## monoclinic HfO2, fluorine–scandium defect pair (F_O–Sc_Hf)
HSE06 results
binding energy of the complex (positive if bound) for E_F at midgap: 0.54 eV
binding energy of the complex (positive if bound) for E_F at the CBM: 0.36 eV
binding energy of the complex (positive if bound) for neutral defects: 5.51 eV